DFT results

Formula & System & Theory & Remark & Result \\
\hline
O vacancy with added N near the amorphous SiO$_2$/amorphous InGaZnO$_4$ interface (model 2) & 1.2 Å into the amorphous InGaZnO4 from interface 1 & HSE06 & one site in one model; an unsure charge correction; this method missed its lab check & +3/+1 CTL referenced to the VBM of amorphous InGaZnO$_4$ 1.07 eV \\
O vacancy whose neighbors include 2 N in place of 2 O, near the interface of a-Al$_2$O$_3$ on a-InGaZnO$_4$ & 2.4 Å into the amorphous InGaZnO4 from interface 1 & TASK & one site in one model; a nearby site is lower; a lower state of another sort isn't counted; the defect moves or rebonds away from this site; includes a wider rearrangement of the stack; the same calculation in HSE06 missed its lab check & +4/+3 CTL referenced to the VBM of amorphous InGaZnO$_4$ 1.36 eV; +4/0 CTL referenced to the VBM of amorphous InGaZnO$_4$ 1.16 eV; +3/0 CTL referenced to the VBM of amorphous InGaZnO$_4$ 1.09 eV \\